Calculations on Sn incorporated on the Bi sublattice in rhombohedral Bi1 Ca2 O6 Sb1 in #146 (substituted fraction x = 1/4) with r2SCAN yield a unit cell dimension a of 5.721 angstrom, a cell length c of 14.85 angstrom, a mean dopant-site bond length (CN = 6) of 2.296 angstrom and a ΔV_atom/V_atom of -1.279 %. Calculations on a neutral missing La atom in tetragonal ordered LaPd2Ge1.5Si0.5 in #115 (30-atom supercell) with HSE12s yield a DOS within ~0.4 eV of EF of 0.412 states/eV per atom. Calculations on neutral B in an interstitial position in monoclinic C2 N2 Ti3 V1 in #8 (32-atom supercell) with AM05 yield a DOS within ~0.4 eV of EF of 0.382 states/eV per atom. With PET-OMat-S (machine-learned potential), we obtain for monoclinic ordered In0.2Al0.8As0.2Sb0.6P0.2 in #8 an E_form of -0.24 eV/atom. Calculations on a neutral missing Te atom in monoclinic Pb3 Se2 Te1 in #10 (24-atom supercell) with MS2 yield a calculated largest spacing between adjacent energy levels near the Fermi level of 0.340 eV and a calculated energy gap between occupied and unoccupied states of 0.000 eV. With PBEsol, we obtain for the monoclinic Au1 Sb2 Sn4(100) surface in #12 (11.9 Å thick) a work function φ of 3.95 eV. Calculations on orthorhombic Al5 Nb1 Pt2 in #69 with r2SCAN yield a DOS within ~0.4 eV of EF of 0.378 states/eV per atom. With PBEsol, we obtain for Cu incorporated on the Mg sublattice in rhombohedral Au1 Mg2 Zn3 in #166 (substituted fraction x = 1/8) (remark: doubtful) a DOS within ~0.4 eV of EF of 0.225 states/eV per atom. With rVV10, we obtain for a sheet of AuTlBr4 in C2/m (2 layers) a cleavage energy of 0.30 J/m². With r²SCAN+SOC, we obtain for orthorhombic Ba1 Cu1 Rh1 Sn2 in #22 a DOS within ~0.4 eV of EF of 0.646 states/eV per atom. With HISS, we obtain for Ti substituting for V in MgV2O6 in C2/m (1 in 12) (remark: doubtful: a label or description may not fit the structure that was computed) a calculated largest spacing between adjacent energy levels near the Fermi level of 2.598 eV and a calculated energy gap between occupied and unoccupied states of 2.598 eV. With PET-OMat-S (machine-learned potential), we obtain for orthorhombic Ga1 Pd5 Pt6 in #71 a B0 of 200 GPa. With r²SCAN+D3(BJ), we obtain for Bi substituting for Sn (site 1 of 2) in ZrSnS4 in P1 (1 in 4) a unit cell dimension a of 3.678 angstrom, a lattice constant b of 6.474 angstrom, a cell length c of 12.42 angstrom, a mean dopant-site bond length (CN = 6) of 2.686 angstrom and a ΔV_atom/V_atom of 1.361 %. Calculations on a neutral missing Sc atom (next to 8 Pd and 6 Sc) in tetragonal Ir1 Pd3 Sc4 in #123 (supercell size: 32 atoms, reference: pure elements) with r²SCAN+SOC (remark: doubtful: it includes the strain energy of another functional's geometry) yield a formation energy of 2.43 eV. Calculations on La5YP2As4 in C2/m with PBEsol yield a DOS within ~0.4 eV of EF of 0.175 states/eV per atom and an alloy formation enthalpy from the Immm parent compounds La3PAs2 and Y3PAs2 of 12.55 meV per atom. With PBEsol, we obtain for the orthorhombic ordered CdSe0.5Te0.5(100) surface in #31 (4.5 Å thick) a specific surface energy of 0.25 J/m². Calculations on a neutral La self-interstitial in tetragonal Al4 Au3 Ge1 La2 in #115 (30-atom supercell) with BEEF-vdW yield a DOS within ~0.4 eV of EF of 0.375 states/eV per atom. Calculations on monoclinic ordered NaCl0.8Br0.2 in #12 with MACE-MPA-0 (machine-learned potential) yield a modulus of rigidity (Hill average) of 13.52 GPa, a Hill-averaged Young's modulus of 33.30 GPa, a Poisson's ratio νH in the Hill approximation of 0.231, a polycrystalline P-wave velocity of 4.092 km/s, a vt (polycrystal) of 2.420 km/s and a ΘD (elastic) of 275.9 K. With HSE06, we obtain for the orthorhombic Al1 Pd1 Y1(001) surface in #62 (3.8 Å thick) a work function φ of 2.84 eV. With BEEF-vdW, we obtain for a neutral missing Ca atom in tetragonal Au3 Ca2 Sn1 Zn4 in #115 (supercell size: 30 atoms, reference: pure elements) (remark: doubtful: it includes the strain energy of another functional's geometry) a formation energy of 2.47 eV. With HSE06, we obtain for monoclinic Ba1 Cu1 Sn1 in #12 (remark: doubtful: it includes the strain energy of another functional's geometry) an E_form of -0.45 eV/atom. Calculations on a neutral C vacancy (site 2 of 2) in TiMoC in R3m (24-atom cell, from the pure elements) with TM (remark: doubtful: it includes the strain energy of another functional's geometry) yield a formation energy of 1.94 eV. Calculations on neutral Ga on the P site in orthorhombic ordered Ga0.75Al0.25P0.25As0.75 in #25 (supercell size: 32 atoms, reference: pure elements) with HSE06 (remark: doubtful: it includes the strain energy of another functional's geometry) yield a formation energy of 3.43 eV. With SOGGA, we obtain for ZrTiC in C2/m an E_form of -0.67 eV/atom. With r²SCAN+rVV10, we obtain for Bi incorporated on the Te sublattice in monoclinic strontium tellurite in #14 (substituted fraction x = 1/8) a net magnetic moment of the simulation cell (spin only) of 1 Bohr magnetons and a largest single-site spin moment (m_max) of 0.263 Bohr magnetons. Calculations on Ru incorporated on the Y sublattice (site 1 of 2) in bixbyite yttrium sesquioxide (substituted fraction x = 1/16) with LAK yield a net magnetic moment of the simulation cell (spin only) of 1 Bohr magnetons and a largest single-site spin moment (m_max) of 0.853 Bohr magnetons. With r2SCAN, we obtain for trigonal Ba1 Ga2 La1 Pd2 in #164 a DOS within ~0.2 eV of EF of 0.676 states/eV per atom. Calculations on rhombohedral C5 Si2 Ti2 W1 in #160 with r2SCAN yield an E_form of -0.08 eV/atom. Calculations on P incorporated on the O sublattice in tetragonal Ca3 Cl2 Cu2 O4 in #139 (doped with 25% phosphorus) with PBEsol yield a DOS within ~0.4 eV of EF of 0.326 states/eV per atom. With r2SCAN, we obtain for the (110) surface of CoNi5 in P4/mmm (3.5 Å film) (remark: doubtful: it includes the strain energy of another functional's geometry) a specific surface energy of 2.49 J/m². With HSE06, we obtain for Al incorporated on the Pb sublattice in α-plumbic oxide in #60 (substituted fraction x = 1/8) (remark: doubtful: it includes the strain energy of another functional's geometry) an energy of substitution of -3.54 eV. With r2SCAN, we obtain for a neutral Se-on-In antisite (next to 3 In and 3 Se) in In3Se2 in R-3m (35-atom cell) a DOS within ~0.4 eV of EF of 0.319 states/eV per atom.